First-principles data

the gas-phase reaction PtO2 → Pt + O2 / RPBE//PBE0-D3(BJ) (remark: the same calculation in ωB97M-V missed its lab check on main-group barriers) / activation enthalpy of an individual reaction step at 298 K: 382.2 kJ/mol
amorphous-phase Al2O3, θ(F) = 7.2 nm⁻², reaction Al* + 3 F* + 2 SiBr4(g) → Al vacancy + AlFBr2(g) + 2 SiFBr3(g) at a top Al atom (originally bonded to 2 O and 2 F), 1.11 nm² surface cell / ωB97M-V//r2SCAN+rVV10 (remark: r2SCAN+rVV10 missed its lab check on which materials etch; one patch of a glass that a learned potential made; the surface is metastable, as it has a lower form) / overall ΔE per removed atom: 2.52 eV